Calculated properties

LAK ΔSCF on r2SCAN geometries gives a Ga atom (neighbours O at 1.84, 1.85 and 1.87 Å; H at 1.69 Å; nearest metal Ga at 2.97 Å; 1.69 Å from the defect) at interstitial H (charge -1; as H on metal; nearest metals Ga at 1.7 Å, Zn at 1.7 Å, Ga at 3.0 Å, In at 3.3 Å and Ga at 3.4 Å) in amorphous-phase InGaZnO4 (remark: not checked against measurements; a learned potential made the glass; the structure isn't a minimum in HSE06; usually not the lowest form at this charge; without the cell's charged background, about 0.2 eV higher per unit of positive charge) a Ga 2p binding energy relative to the average for gallium in the defect-free film of -0.22 eV.